First-principles data

transition-state theory with Eckart tunneling on PBE0-D3(BJ)//ωB97X-D3(BJ) predicts that the metathesis reaction TaH(CH3)3Cl + SiH4 → TaH2(CH3)3 + SiH3Cl in the gas phase (remark: not checked against measurements) has a log10 of the rate constant in cm³ molecule⁻¹ s⁻¹ (100 °C, high-pressure limit) of -24.8, a log10 of the rate constant in cm³ molecule⁻¹ s⁻¹ (200 °C, high-pressure limit) of -22.5, a log10 of the rate constant in cm³ molecule⁻¹ s⁻¹ (300 °C, high-pressure limit) of -20.9 and a log10 of the rate constant in cm³ molecule⁻¹ s⁻¹ (400 °C, high-pressure limit) of -19.8.
rev-vdW-DF2//r²SCAN+rVV10 predicts that hydroxylated MgO(111), with 13.1 bridging OH per nm², after replacing 9.8 OH per nm² by Br (0.92 nm² cell) (remark: a rebuilt layer, which a real surface needn't reach) has a shift of the vacuum level from the unmodified surface (against the potential deep in the slab) of 4.15 eV.
transition-state theory on PBEsol gives a single antimony adatom at the B-type step edge, with its triangular microfacet, on platinum (111) (remark: the same calculation in r2SCAN+rVV10 missed its lab check on barriers) a rate per path of descending the step by a hop (25 °C) of 36 s⁻¹, a rate per path of descending the step by a hop (100 °C) of 5300 s⁻¹, a rate per path of descending the step by a hop (250 °C) of 1.6e+06 s⁻¹ and a rate per path of descending the step by a hop (400 °C) of 3.7e+07 s⁻¹.
DFT-r2SCAN gives an O atom (bonded to 4 In; 2.61 Å from the defect) at an O vacancy with one H 3.3 Å away (charge -1; as H on metal; the missing O was bonded to 3 In; the metals nearest to the vacant site are In at 1.4 Å, In at 1.9 Å, In at 2.3 Å, In at 3.1 Å and In at 3.8 Å) in amorphous In2O3 (a-In2O3) (remark: such values missed their lab check; a learned potential made the glass; metals trap two of the electrons, and in HSE06 such forms are almost never as stable as charge +1; the sign means little, as η is near 1) a quadrupole coupling C_Q of ¹⁷O of -2.15 MHz and a field-gradient asymmetry η of 0.98.
r²SCAN+rVV10 gives the ligand transfer F* + CH3OH → OCH3* + HF, which hands OCH3 to a top Si atom (originally bonded to 3 O and 1 F) on low-cristobalite SiO2(101) with 4.9 F per nm² (1.63 nm² cell) (remark: this method missed its lab check on barriers) an activation barrier (from the adsorbed state) of 1.16 eV, a transition-state energy (relative to the separated reactants) of 0.73 eV, a reverse barrier (from the adsorbed products) of 0.79 eV and an overall barrier (largest rise from any state to a later one, desorption included) of 1.16 eV.
DFT-r2SCAN predicts that an ordered alloy with rhenium at a site fraction x = 1/16 on the tungsten sublattice of W in #229 (neutral W15Re cell of symmetry Pm-3m, in tension along [100], other stresses relaxed) has a distance between the W-W neighbours that the load stretches most (at 0% tensile strain) of 3.165 Å, a distance between the W-W neighbours that the load stretches most (at 1% tensile strain) of 3.197 Å, a distance between the W-W neighbours that the load stretches most (at 2.5% tensile strain) of 3.245 Å, a distance between the W-W neighbours that the load stretches most (at 5% tensile strain) of 3.327 Å, a distance between the W-W neighbours that the load stretches most (at 7.5% tensile strain) of 3.405 Å and a distance between the W-W neighbours that the load stretches most (at 10% tensile strain) of 3.481 Å.
DFT-r2SCAN predicts that a sulfur substitutional on oxygen adjacent to a silicon substitutional on hafnium (S_{O}–Si_{Hf}) in monoclinic HfO2 in #14 (in its lowest form at each charge) (remark: not checked against measurements) has a relaxation volume (charge 0) of 9.7 Å³, a slope of the formation energy with tensile biaxial strain in the (001) plane (charge 0) of 14 meV/% and a slope of the formation energy with tensile strain under uniaxial stress along [100] (charge 0) of -41 meV/%.
PBEsol on r²SCAN geometries gives an extra Ru atom in amorphous TeO2 (charge +4, Fermi level at mid-gap, mean over cells' lowest sites) (remark: not checked against measurements; a learned potential made the glass) a solution energy (against bulk Ru) of 2.16 eV and a solution energy (against a free Ru atom) of -5.60 eV.